Computed values

ordered Zr₀.₅Hf₀.₅N (space group P6̄m2) by r2SCAN+rVV10 (remark: doubtful: it includes the strain energy of another functional's geometry) -> energy of formation -2.04 eV/atom
Rb₂CdHfSe₄ (space group P6̄m2) by SCAN (remark: doubtful: it includes the strain energy of another functional's geometry) -> energy of formation -0.90 eV/atom
LiGaO₂ (space group P4/mmm) by GGA-PBE -> energy of formation -1.78 eV/atom
ordered Ga₀.₅Al₀.₅N (space group Pmn2₁) by GGA-PBE -> energy of formation -0.90 eV/atom
Ag₃Cu₃GaSb (space group R3m) by GGA-PBE -> energy of formation 0.12 eV/atom
Cu₃Te₂ (space group P4mm) by r2SCAN meta-GGA -> energy of formation -0.06 eV/atom
rock-salt CaO by r2SCAN+D3(BJ) -> energy of formation -3.27 eV/atom; vs experimental value: formation enthalpy = -635.1 kJ/mol (cubic, 298 K)
NaSbSeTe (space group R3m) by WC (remark: doubtful: it includes the strain energy of another functional's geometry) -> energy of formation -0.53 eV/atom